Calculated properties

Q: What does r2SCAN give for Ca$_3$La$_2$N$_4$ [C2/m] (non-spin-polarized)?
A: The E$_f$ is -1.1 eV/atom.

Q: What does r2SCAN give for MnNb$_2$N$_3$ [P$\bar{6}$2m]?
A: The E$_f$ is -1.0 eV/atom.

Task: estimate the r2SCAN result for Sr$_6$CoRuSi [Cmcm].
Answer: E$_f$ -0.1 eV/atom

Task: estimate the r2SCAN result for NaSrTiRuO$_6$ [I$\bar{4}$].
Answer: E$_f$ -2.4 eV/atom